- amorphous HfO2 surface bearing 6.7 OH groups per nm², reaction HfCl4 → HfCl3* + Cl* at a full inhibitor layer of isopropanol (bound by iPrOH + OH* → C3H7O* + H2O; 5.0 per nm²), 1.19 nm² surface unit cell, gas-phase pressure of 10 Pa: transition-state theory on rev-vdW-DF2//r2SCAN+rVV10 (remark: not checked against measurements; from a constrained structure, not a true saddle; one patch of a glass that a learned potential made; with estimated vibrations) log k (base 10, k in s⁻¹) for the surface reaction from the adsorbed state at 250 °C -2.1
- amorphous SiO2 surface bearing 4.1 OH groups per nm², reaction CoCp(CO)2 → Co(C5H5)(CO)* + CO (CoCp(CO)2 = dicarbonyl(cyclopentadienyl)cobalt) at a full inhibitor layer of acetic acid (bound by AcOH + OH* → C2H3O2* + H2O; 3.4 per nm²), 1.45 nm² surface unit cell, gas-phase pressure of 10 Pa: transition-state theory on rev-vdW-DF2//r2SCAN+rVV10 (remark: not checked against measurements; from a constrained structure, not a true saddle; one patch of a glass that a learned potential made; the slab has a lower form; with estimated vibrations) log k (base 10, k in s⁻¹) for the surface reaction from the adsorbed state at 250 °C -10.0